Calculated properties

Task: estimate the r2SCAN+rVV10 result for Al1 Au1 Se2 in P42/m.
Answer: band gap pressure coefficient -185 meV/GPa, theoretical slope of E_g versus the natural logarithm of volume 3.18 eV, theoretical slope of the minimum direct gap vs. ln(V/V_0) 1.77 eV and hydrostatic bulk modulus 17.2 GPa

Task: estimate the r2SCAN meta-GGA result for SrIn4Sn in P6/mmm.
Answer: E_f -0.28 eV/atom

Q: What does r2SCAN meta-GGA give for Zr2SiAsS2 in P-4m2?
A: The modulus of elasticity in shear is 60.3 GPa, the modulus of elasticity in tension is 156 GPa, the Poisson ratio (ν) is 0.29, the mass per unit volume is 5.49 g/cm³, the hydrostatic bulk modulus is 126 GPa and the elastic anisotropy index Aᵁ is 0.35.

Task: estimate the HSE06 hybrid DFT result for Cl8 Ge2 K1 Sc1 in P-1.
Answer: theoretical band gap E_g 4.21 eV

Q: What does r2SCAN meta-GGA give for Bi1 Mg1 Mn1 O6 in P-1?
A: The effective DOS N_v (T = 300 K) is 5.1e+19 cm^-3, the E(VB) − E(VB−1) in the spin channel of the valence-band maximum is 0.04 eV and the energy distance to the opposite-spin VBM is 0.15 eV.

Q: What does r2SCAN+rVV10 give for C4H5N3O4S in P21/c?
A: The E_f is -0.51 eV/atom.

Task: estimate the r2SCAN+rVV10 shifted to the HSE06 gap result for Ag1 In1 Te3 Zr1 in P21/m.
Answer: refractive index in the long-wavelength limit 4.42, electronic dielectric constant 19.5, index of refraction n for 589 nm light 3.91, birefringence in the long-wavelength limit 0.668, Δn(589 nm) 0.162 and energy at which direct absorption first reaches 1 per micrometre 0.33 eV

Task: estimate the r2SCAN meta-GGA result for Cs3RhF7 in P4/mbm.
Answer: m_e* in the ab plane 29 m0

Task: estimate the r2SCAN meta-GGA result for As1 Co2 P1 Sr1 in I4mm.
Answer: plasma frequency ω_p 4.05 eV, RMS Fermi velocity 4.68 ×10⁵ m/s, ρλ 14.7 ×10⁻¹⁶ Ω m², smallest principal plasma frequency 2.44 eV, largest intraband plasma frequency 4.65 eV and product of resistivity and electron mean free path along the most favourable axis 11.4 ×10⁻¹⁶ Ω m²

Task: estimate the r2SCAN meta-GGA result for Au1 Co2 Sc5 in I4/mcm.
Answer: plasma frequency ω_p 1.70 eV, RMS Fermi velocity 1.89 ×10⁵ m/s, ρλ 34.7 ×10⁻¹⁶ Ω m², smallest principal plasma frequency 1.48 eV, largest intraband plasma frequency 1.79 eV and product of resistivity and electron mean free path along the most favourable axis 31.8 ×10⁻¹⁶ Ω m²

Task: estimate the r2SCAN+rVV10 result for Ag1 Cs3 Po1 in P63/m.
Answer: 5p-projected electron count per Cs site in the occupied bands 6.0, occupied Cs 5p band centre relative to E_F -10.88 eV, 4d-projected electron count per Ag site in the occupied bands 9.9, occupied Ag 4d band centre relative to E_F -4.81 eV, 6p-projected electron count per Po site in the occupied bands 5.3 and occupied Po 6p band centre relative to E_F -2.51 eV

Q: What does r2SCAN meta-GGA give for In1 Mg2 Rh1 in P63/mmc?
A: The E_f is -0.40 eV/atom.

Q: What does r2SCAN+U shifted to the HSE06 gap give for O4 Sr1 V2 in Pmmn?
A: The refractive index in the long-wavelength limit is 2.06, the electronic dielectric constant is 4.23, the index of refraction n for 589 nm light is 2.16, the birefringence in the long-wavelength limit is 0.251, the Δn(589 nm) is 0.408 and the energy at which direct absorption first reaches 1 per micrometre is 2.88 eV.

Task: estimate the r2SCAN meta-GGA result for Al1 Co2 La1 in P63/mmc.
Answer: 3p-projected electron count per Al site in the occupied bands 2.5 and occupied Al 3p band centre relative to E_F -2.64 eV

Q: What does r2SCAN+rVV10 give for C6H16ClN in P31c?
A: The modulus of elasticity in shear is 3.5 GPa, the modulus of elasticity in tension is 9.7 GPa, the Poisson ratio (ν) is 0.37, the mass per unit volume is 1.15 g/cm³, the hydrostatic bulk modulus is 12.8 GPa and the elastic anisotropy index Aᵁ is 17.

Q: What does r2SCAN+U give for Mn3 Ni1 O8 Zn2 in C2/m?
A: The band gap pressure coefficient is -0.3 meV/GPa, the theoretical slope of E_g versus the natural logarithm of volume is 0.05 eV, the theoretical slope of the minimum direct gap vs. ln(V/V_0) is 0.59 eV, the log-log slope of magnetic moment versus volume is 0.31 and the hydrostatic bulk modulus is 180 GPa.